(110)-oriented LiAlTe2 surface in I-42d, No. 122, 6.7 Å film by HISS => calculated smallest direct gap 2.861 eV
K2MgH4 in I4/mmm, (001) surface, 20.1 Å film by HSE06 => calculated smallest direct gap 3.573 eV
Pb2HgS3 in C2/m, No. 12 by LDA => calculated smallest direct gap 0.880 eV
(010)-oriented CdSiN2 surface in Pna21, No. 33, 6.7 Å film by PBEsol => calculated smallest direct gap 1.861 eV